NaGe2As2 (R-3m) / r2SCAN+rVV10 / net moment 0.00 μB per atom
rhodium beryllium hydride Rh2BeH2 (P4/mmm) / PBEsol, harmonic / top of the phonon spectrum by PBEsol 1239 cm⁻¹ / most imaginary phonon (negative, or 0 if there is none) by PBEsol 0 cm⁻¹ / lowest optical phonon at Γ (negative if imaginary) by PBEsol 68 cm⁻¹ / mean frequency of H's phonons by PBEsol 952 cm⁻¹ / root-mean-square displacement of H along one axis at 298 K by PBEsol 0.147 Å / root-mean-square displacement of H along one axis at 0 K by PBEsol 0.1358 Å